Calculated properties

HSE06 predicts that monoclinic RbH$_{5}$P$_{2}$O$_{8}$ (C2/c) has a calculated least direct gap of 7.62 eV and a calculated band gap with spin-orbit coupling of 7.62 eV.

HSE06 predicts that C7H4Cu2N6 (P212121) has a calculated least direct gap of 3.02 eV and a calculated band gap with spin-orbit coupling of 3.00 eV.

HSE06 gives monoclinic K$_{2}$VI$_{4}$Br$_{2}$ (C2/m) a calculated least direct gap of 1.12 eV.

HSE06 gives rhombohedral CsRbTc$_{2}$O$_{8}$ (R-3m) a calculated least direct gap of 5.20 eV and a calculated band gap with spin-orbit coupling of 5.07 eV.